Computed values

* PtHfSe4 (space group P-3m1, No. 164), P_Se center (next to 3 Pt), 1/16 substitution: r2SCAN+rVV10 density of states within about 0.4 eV of the Fermi energy 0.192 states/eV per atom
* ordered Si0.5Ge2.5C (space group P-42m, No. 111): DFT-PBE density of states within about 0.4 eV of the Fermi energy 0.114 states/eV per atom, Hill shear modulus 66.98 GPa, Young's modulus (Voigt–Reuss–Hill average) 163.4 GPa, ΔE_mix vs. P-43m Si3Ge5 and P-43m Ge5C3 111.1 meV/atom, Poisson's ratio ν_H in the Hill approximation 0.220, Vickers hardness (empirical model) 10.11 GPa